Calculations on a substitutional Li impurity at the Ni site (Li_Ni) in nickel disilicide (space group Fm-3m) with GGA-PBEsol (remark: not checked against measurements) yield a relaxation volume ΔV_rel of 4.1 Å^3, a slope of the defect formation energy versus biaxial strain in the (001) plane (tensile positive) of -23 meV/% and a dE_f/dε (uniaxial stress ∥ [100], tensile ε > 0) of -7 meV/%.